DFT results

Crystal & System & Functional & Remark & Result \\
\hline
underdense amorphous InGaZnO$_{4}$ of density 5.24 g/cm³ & In atom (neighbours O at 2.09, 2.10, 2.11, 2.24 and 2.42 Å; nearest metal Ga at 3.05 Å; 3.4 Å from the defect) at interstitial H (charge +1; as a hydroxyl; nearest metals Zn at 2.4 Å, Zn at 2.4 Å, Zn at 2.7 Å, In at 2.8 Å and Ga at 2.9 Å) & r²SCAN & such values missed their lab check, which had only other elements; a learned potential made the glass; includes a lasting rearrangement of the glass & C_Q(¹¹⁵In) 358 MHz; η (EFG) 0.34 \\
amorphous In-Ga-O with In:Ga = 2:1 & In atom (bonded to 6 O; 2.55 Å from the defect) at interstitial H (charge +1; as a hydroxyl; nearest metals In at 2.5 Å, In at 2.6 Å, In at 2.8 Å, Ga at 2.8 Å and In at 3.1 Å) & HSE06 on r²SCAN geometries & such values missed their lab check, which had only other elements; a learned potential made the glass & C_Q(¹¹⁵In) 118 MHz \\
amorphous multicomponent oxide with In, Ga and Zn cations in a mole ratio of 3:1:1 & In atom (bonded to 6 O at 2.12 to 2.35 Å), defect-free, quenched sample 6 & r²SCAN & such values missed their lab check, which had only other elements; a learned potential made the glass & C_Q(¹¹⁵In) -76 MHz; η (EFG) 0.41 \\
amorphous In-Ga-O with In:Ga = 3:1 & In atom (bonded to 6 O at 2.09 to 2.38 Å) (the lower in coupling of 2 such), defect-free, quenched sample 8 & HSE06 on r²SCAN geometries & such values missed their lab check, which had only other elements; a learned potential made the glass & C_Q(¹¹⁵In) -223 MHz \\